Simulation summary

Task: estimate the r2SCAN meta-GGA result for ZrSn2O6(10-12) (P-31m).
Answer: surface energy 1.31 J/m²

Task: estimate the HSE06 hybrid DFT result for RbSi11P3 (P2/m).
Answer: calculated band gap 1.21 eV

Task: estimate the r2SCAN meta-GGA result for a neutral O vacancy (VO) in K2PbSi3O9 (P63/m).
Answer: change of the net moment by a vacancy 0.00 μB

Q: What does r2SCAN meta-GGA give for Zr2W3Si (P63/mmc)?
A: The volume is 17.7 Å³ per atom.